Simulation summary

According to LDA, orthorhombic AgCNS in Pnnm (-3% biaxial strain in the (001) plane, other dimensions held) has an E_strain of 8.285 meV atom⁻¹ and an average in-plane stress (tensile positive) of -2.710 GPa.